We ran r²SCAN+rVV10 on monoclinic Ba2NpCl8 (space group C2/m) and found that its minimum Np–Cl interatomic distance is 2.66 angstrom and its minimum Ba–Cl interatomic distance is 3.11 angstrom.
We ran r²SCAN on orthorhombic BaSr2 (space group Cmcm) and found that its minimum Ba–Sr interatomic distance is 4.37 angstrom.
When rhombohedral Zr2Ir3Si (space group R-3m) is calculated with r²SCAN, the minimum Ir–Si interatomic distance is 2.49 angstrom and the minimum Zr–Ir interatomic distance is 2.87 angstrom.
When LaCuSi (space group P63/mmc) is calculated with r²SCAN, the minimum Cu–Si interatomic distance is 2.43 angstrom and the minimum La–Cu interatomic distance is 3.21 angstrom.
We ran r²SCAN on monoclinic RbGaH2AsO4F3 (space group C2/c) and found that its minimum H–O interatomic distance is 0.99 angstrom, its minimum H–F interatomic distance is 1.61 angstrom, its minimum As–O interatomic distance is 1.67 angstrom, its minimum Ga–F interatomic distance is 1.88 angstrom and its minimum Rb–O interatomic distance is 2.85 angstrom.
When monoclinic CsK3Zn2Sn2 (space group Pm) is calculated with r²SCAN, the minimum Zn–Sn interatomic distance is 2.58 angstrom, the minimum K–Sn interatomic distance is 3.69 angstrom, the minimum K–Zn interatomic distance is 3.75 angstrom and the minimum Cs–K interatomic distance is 3.79 angstrom.
When orthorhombic LaMnS3 (space group Pnma) is calculated with r²SCAN, the minimum Mn–S interatomic distance is 2.32 angstrom and the minimum La–S interatomic distance is 2.92 angstrom.
We ran r²SCAN on Cu(O2)(SeO3) (space group P21/c) and found that its smallest oxygen–oxygen separation d_min is 1.20 angstrom, its minimum Se–O interatomic distance is 1.69 angstrom and its minimum Cu–O interatomic distance is 1.92 angstrom.
When tetragonal Cs2In3 (space group I4/mmm) is calculated with r²SCAN, the smallest indium–indium separation d_min is 2.86 angstrom, the smallest cesium–cesium separation d_min is 3.75 angstrom and the minimum Cs–In interatomic distance is 3.95 angstrom.
We ran r²SCAN+rVV10 on orthorhombic Rb2PdI3Br (space group Amm2) and found that its minimum Pd–Br interatomic distance is 2.50 angstrom, its minimum Pd–I interatomic distance is 2.61 angstrom and its minimum Rb–Br interatomic distance is 3.46 angstrom.
We ran r²SCAN on ScMgAl (space group P63/mmc) and found that its minimum Sc–Al interatomic distance is 2.80 angstrom and its smallest magnesium–magnesium separation d_min is 2.95 angstrom.
When tetragonal YMg2Pt2 (space group I4/mmm) is calculated with r²SCAN, the minimum Mg–Pt interatomic distance is 2.67 angstrom, the smallest platinum–platinum separation d_min is 2.67 angstrom and the minimum Y–Pt interatomic distance is 3.12 angstrom.
We ran r²SCAN+rVV10 on orthorhombic RaPb2Se3 (space group Immm) and found that its minimum Pb–Se interatomic distance is 3.05 angstrom and its minimum Ra–Se interatomic distance is 3.20 angstrom.
We ran r²SCAN+rVV10 on trigonal KLiNpCl6 (space group P-31c) and found that its minimum Li–Cl interatomic distance is 2.57 angstrom, its minimum Np–Cl interatomic distance is 2.61 angstrom and its minimum K–Cl interatomic distance is 3.08 angstrom.
When LaAgZn (space group Pnma) is calculated with r²SCAN, the minimum Ag–Zn interatomic distance is 2.72 angstrom and the minimum La–Ag interatomic distance is 3.20 angstrom.
When tetragonal Y2PdPt3Si4 (space group P-4m2) is calculated with r²SCAN, the minimum Pt–Si interatomic distance is 2.39 angstrom, the minimum Pd–Si interatomic distance is 2.46 angstrom and the minimum Y–Si interatomic distance is 3.17 angstrom.
When monoclinic Ag3Au8Al2 (space group P2/m) is calculated with r²SCAN, the minimum Au–Al interatomic distance is 2.58 angstrom and the minimum Ag–Au interatomic distance is 2.81 angstrom.
We ran r²SCAN on MgTiAg2 (space group Fm-3m) and found that its minimum Mg–Ag interatomic distance is 2.83 angstrom and its minimum Ti–Ag interatomic distance is 2.83 angstrom.
When orthorhombic Sc2Ni3 (space group Cmce) is calculated with r²SCAN, the smallest nickel–nickel separation d_min is 2.34 angstrom and the minimum Sc–Ni interatomic distance is 2.61 angstrom.
When NbV2 (space group P63/mmc) is calculated with r²SCAN, the smallest vanadium–vanadium separation d_min is 2.51 angstrom and the minimum Nb–V interatomic distance is 2.90 angstrom.
We ran r²SCAN on Mn2PdS4 (space group Fd-3m) and found that its minimum Pd–S interatomic distance is 2.34 angstrom and its minimum Mn–S interatomic distance is 2.40 angstrom.
We ran r²SCAN on monoclinic KCuCrSe3 (space group P21/m) and found that its minimum Cu–Se interatomic distance is 2.37 angstrom, its minimum Cr–Se interatomic distance is 2.53 angstrom and its minimum K–Se interatomic distance is 3.30 angstrom.
When ZrMnIr (space group Imma) is calculated with r²SCAN, the smallest manganese–manganese separation d_min is 2.51 angstrom, the minimum Mn–Ir interatomic distance is 2.58 angstrom and the minimum Zr–Mn interatomic distance is 2.99 angstrom.
When monoclinic C4H8Cl2CuN2O4 (space group C2/c) is calculated with r²SCAN+rVV10, the minimum H–O interatomic distance is 0.98 angstrom, the minimum H–C interatomic distance is 1.08 angstrom, the minimum N–O interatomic distance is 1.30 angstrom, the minimum Cu–O interatomic distance is 1.95 angstrom and the minimum Cu–Cl interatomic distance is 2.26 angstrom.
We ran r²SCAN on tetragonal LaZr2Ga2 (space group I4/mmm) and found that its smallest gallium–gallium separation d_min is 2.54 angstrom, its minimum Zr–Ga interatomic distance is 2.88 angstrom and its minimum La–Ga interatomic distance is 3.34 angstrom.
We ran r²SCAN on orthorhombic PtAu4 (space group Cmmm) and found that its smallest gold–gold separation d_min is 2.75 angstrom and its smallest platinum–platinum separation d_min is 2.82 angstrom.
When RhTe2Br (space group C2/m) is calculated with r²SCAN+rVV10, the minimum Rh–Te interatomic distance is 2.60 angstrom and the minimum Rh–Br interatomic distance is 2.64 angstrom.
When orthorhombic K2NiBr2Cl2 (space group Fmmm) is calculated with r²SCAN+U+rVV10, the minimum Ni–Cl interatomic distance is 2.31 angstrom, the minimum Ni–Br interatomic distance is 2.46 angstrom and the minimum K–Cl interatomic distance is 3.15 angstrom.
We ran r²SCAN on tetragonal Pd9CuSn2 (space group P4/mmm) and found that its minimum Pd–Cu interatomic distance is 2.71 angstrom, its smallest palladium–palladium separation d_min is 2.71 angstrom and its minimum Pd–Sn interatomic distance is 2.79 angstrom.
When tetragonal Ra2CuHgO4 (space group P4/mmm) is calculated with r²SCAN+U, the minimum Hg–O interatomic distance is 1.97 angstrom, the minimum Cu–O interatomic distance is 1.98 angstrom and the minimum Ra–O interatomic distance is 2.79 angstrom.
When Tl2ErYS4 (space group P2/m) is calculated with r²SCAN+rVV10, the minimum Er–S interatomic distance is 2.72 angstrom, the minimum Y–S interatomic distance is 2.74 angstrom and the minimum Tl–S interatomic distance is 3.20 angstrom.
We ran r²SCAN on tetragonal RbNaCu2F8 (space group I-4) and found that its minimum Cu–F interatomic distance is 1.75 angstrom, its minimum Na–F interatomic distance is 2.40 angstrom and its minimum Rb–F interatomic distance is 2.93 angstrom.